[DFT (r2SCAN)] TiIrGe (space group P-6m2): density of states within about 0.2 eV of the Fermi level = 0.655 states/eV per atom, mean Fermi velocity = 4.306 10⁵ m/s
[LDA (VWN)] MgRh₅ (space group P6̄2m), +2% biaxial strain in the (0001) plane: density of states within about 0.2 eV of the Fermi level = 1.263 states/eV per atom
[rVV10] Sn2MoS2Se4 (space group P-3m1) (remark: doubtful: two programs disagree under rVV10): density of states within about 0.2 eV of the Fermi level = 0.269 states/eV per atom, spin polarisation near the Fermi level = 79.88 %, largest spin moment on one atom = 1.745 μB
[DFT (r2SCAN)] ZrNbWPd (space group Immm), +1% uniaxial strain along [010]: density of states within about 0.2 eV of the Fermi level = 0.784 states/eV per atom, energy relative to the unstrained cell = 0.836 meV/atom, uniaxial stress, positive in tension = 1.436 GPa
[SCAN+rVV10] HgInPTe (space group R3m), -1.5% biaxial strain in the (10-10) plane: density of states within about 0.2 eV of the Fermi level = 0.028 states/eV per atom
[HISS] CuNi₂Ru (space group P6̄m2), -2.25% uniaxial strain along [1-100]: density of states within about 0.2 eV of the Fermi level = 0.576 states/eV per atom, mean Fermi velocity = 5.430 10⁵ m/s
[DFT (r2SCAN)] Ti2CoAl3 (space group R-3m), at 8 GPa: density of states within about 0.2 eV of the Fermi level = 0.806 states/eV per atom
[DFT (LDA)] GeMo₃ (space group P4/mmm): density of states within about 0.2 eV of the Fermi level = 1.068 states/eV per atom, mean Fermi velocity = 3.807 10⁵ m/s
[hybrid DFT (HSE06)] SrCa2Cu (space group P4mm), on the lattice of SrCa2Au: density of states within about 0.2 eV of the Fermi level = 0.806 states/eV per atom, mean Fermi velocity = 3.725 10⁵ m/s
[hybrid DFT (HSE06)] Pd₆SbSc (space group P4/mmm): density of states within about 0.2 eV of the Fermi level = 0.294 states/eV per atom
[hybrid DFT (HSE06)] cobalt carbodiimide (space group P6₃/mmc): density of states within about 0.2 eV of the Fermi level = 0.266 states/eV per atom
[DFT-PBEsol] famatinite (Cu₃S₄Sb): density of states within about 0.2 eV of the Fermi level = 0.266 states/eV per atom
[vdW-DF3-opt2] F₆HfTa (space group Fm3̄m) (remark: doubtful: a missing or small moment may come from starting with too little spin, or none): density of states within about 0.2 eV of the Fermi level = 1.064 states/eV per atom, elastic constant C11 = 270.6 GPa, elastic constant C12 = 19.88 GPa, elastic constant C44 = -17.49 GPa
[MGGAC] Lu3HfPd4 (space group Cm): density of states within about 0.2 eV of the Fermi level = 0.546 states/eV per atom
[hybrid DFT (HSE06)] SrCaAu2Zn2 (space group P-3m1): density of states within about 0.2 eV of the Fermi level = 0.501 states/eV per atom
[AM05+SOC] Si₂VZr₂ (space group P4/mbm), on the lattice of Nb2VSi2: density of states within about 0.2 eV of the Fermi level = 0.509 states/eV per atom
[HISS+SOC] AlGa₇ (space group P6̄m2): density of states within about 0.2 eV of the Fermi level = 0.362 states/eV per atom
[HSE12s+SOC] HfMoTe₆Zr (space group P3m1): density of states within about 0.2 eV of the Fermi level = 0.209 states/eV per atom
[SCAN] AgAlZr₂ (space group I4/mmm): density of states within about 0.2 eV of the Fermi level = 0.835 states/eV per atom, mean Fermi velocity = 4.162 10⁵ m/s
[GAM] AuCaGe (space group P6₃/mmc) (remark: doubtful: it relaxed to a cell whose proportions differ from the given one's by over 8%): density of states within about 0.2 eV of the Fermi level = 0.444 states/eV per atom
[DFT (r2SCAN)] AgCd₅ (space group P4/mmm): density of states within about 0.2 eV of the Fermi level = 0.371 states/eV per atom, Drude plasma energy (mean over directions) = 9.507 eV, Drude plasma energy (in the basal plane) = 9.618 eV, Drude plasma energy (along c) = 9.280 eV, resistivity times mean free path, ρλ (mean over directions) = 8.077 10⁻¹⁶ Ω m², resistivity times mean free path, ρλ (in the basal plane) = 7.870 10⁻¹⁶ Ω m²
[r2SCAN-L] COTa₂ (space group P4/mmm), on the lattice of Zr2CO: density of states within about 0.2 eV of the Fermi level = 0.579 states/eV per atom, mean Fermi velocity = 5.610 10⁵ m/s
[DFT (r2SCAN)] ThSi2-type yttrium disilicide (space group I4₁/amd): density of states within about 0.2 eV of the Fermi level = 0.404 states/eV per atom
[optB86b-vdW] CRu₃Zr (space group Pm3̄m): density of states within about 0.2 eV of the Fermi level = 0.305 states/eV per atom
[optB86b-vdW+SOC] Au₃Ni (space group P4/mmm): density of states within about 0.2 eV of the Fermi level = 0.554 states/eV per atom
[DFT-PBEsol] MnOZr₃ (space group Pm3̄m): density of states within about 0.2 eV of the Fermi level = 0.854 states/eV per atom, spin polarisation near the Fermi level = -18.17 %, largest spin moment on one atom = 3.394 μB
[r2SCAN+rVV10] CuNiTaW (space group Pmmm): density of states within about 0.2 eV of the Fermi level = 0.709 states/eV per atom, mean Fermi velocity = 4.001 10⁵ m/s
[HISS] CuSnZr (space group P6₃mc): density of states within about 0.2 eV of the Fermi level = 0.349 states/eV per atom
[AM05] O₂Ru₂S₄Sr (space group C2), +2% biaxial strain in the (001) plane, other dimensions held: density of states within about 0.2 eV of the Fermi level = 0.484 states/eV per atom
[MS-B86bl] AsBa₂ (space group I4/mmm), -1.5% biaxial strain in the (100) plane: density of states within about 0.2 eV of the Fermi level = 0.547 states/eV per atom
[OFR2] NbWPd2 (space group Pmmm): density of states within about 0.2 eV of the Fermi level = 0.690 states/eV per atom
[hybrid DFT (HSE06)] ScTaAg (space group P4/nmm): density of states within about 0.2 eV of the Fermi level = 0.434 states/eV per atom